Computed values

Q: What does DFT-PBEsol give for PdPtSi (space group F-43m) (+3% isotropic strain within the (001) plane) (remark: doubtful)?
A: The energy relative to the unstrained structure is 17.23 meV atom⁻¹.

Q: What does PBE+D3(BJ) give for MoS8Ti2W (space group P3m1)?
A: The average DOS within approximately ±0.4 eV of the Fermi level is 0.198 states/eV per atom.

Task: estimate the LAK result for ScTaO4 (space group P-4m2) (at 10 GPa).
Answer: hole effective mass (harmonic mean over directions) 1.116 m₀

Task: estimate the GW (G0W0@PBE) result for Sc2AlN3 (space group Immm).
Answer: calculated electronic band gap 1.5 eV

Task: estimate the PBE+U result for Eu3Sb4Zn3 (space group I-43d).
Answer: maximum spin magnetic moment on a single atom 6.740 Bohr magnetons

Task: estimate the PET-OMat-S (machine-learned potential) result for BrPb2Sb (space group P3m1) (+1.5% isotropic strain within the (0001) plane).
Answer: energy relative to the unstrained structure 2.062 meV atom⁻¹ and avg. in-plane stress (+ = tension) 0.490 GPa

Task: estimate the DFT (r2SCAN) result for BaInScSi2 (space group Cmmm) (-1.2% isotropic strain within the (001) plane).
Answer: average DOS within approximately ±0.2 eV of the Fermi level 0.477 states/eV per atom

Q: What does DFT (LDA) give for GaIn2P3 (space group P3m1)?
A: The heat of formation is -0.3 eV atom⁻¹.

Q: What does DFT-PBEsol give for Fe (space group Fm-3m) (remark: doubtful)?
A: The average DOS within approximately ±0.2 eV of the Fermi level is 1.628 states/eV per atom, the mean magnitude of the group velocity on the Fermi surface is 3.744 10⁵ m/s, the VRH shear modulus G is 191.4 GPa, the VRH-averaged elastic modulus E is 478.6 GPa, the elastic tensor component C11 is 472.1 GPa and the elastic tensor component C12 is 242.9 GPa.
Experimentally, Fe (bcc, Im-3m) has a Young's modulus of 200 GPa (average). Experimentally, Fe (α, Im-3m) has a shear modulus of 82 GPa (293 K).

Q: What does mBJ give for HfO6Sr2Ti (space group Pmm2)?
A: The effective mass of electrons is 1.98 m₀.

Task: estimate the DFT-PBE result for Ni.
Answer: average DOS within approximately ±0.2 eV of the Fermi level 1.649 states/eV per atom, mean magnitude of the group velocity on the Fermi surface 2.867 10⁵ m/s, spin polarization ratio near the Fermi energy -79.00 % and maximum spin magnetic moment on a single atom 0.637 Bohr magnetons
Experiment gives Ni (Fm-3m) an ordered moment of 0.6 μB (fcc, for Ni, 0 K, neutron diffraction).

Q: What does DFT-PBEsol give for Al2Ga2O8Sn (space group C2/m) (+2% biaxial strain in (100), no Poisson relaxation)?
A: The energy relative to the unstrained structure is 12.07 meV atom⁻¹ and the avg. in-plane stress (+ = tension) is 8.273 GPa.